First-principles data

Formula, Case, Functional, Remark, Site-projected s spin magnetisation (PAW sphere) [electrons], p spin population ρ_p inside the atom's PAW sphere [electrons], on-site d spin population (PAW sphere) [electrons]
amorphous InGaZnO4 (cooled at 270 K/ps), "Ga atom (neighbours O at 1.84, 1.86, 1.87 and 1.97 Å; nearest metal Zn at 2.90 Å; 1.86 Å from the defect) at an O vacancy (charge +1; the missing O was bonded to 2 In, 1 Ga and 1 Zn; nearest metals Ga at 1.9 Å, Zn at 2.0 Å, In at 2.2 Å, In at 2.3 Å and In at 3.7 Å)", HSE06 on r²SCAN geometries, a learned potential made the glass; it may ionize in a larger cell; this form is never the stable one in HSE06, 0.012, 0.011, 0.005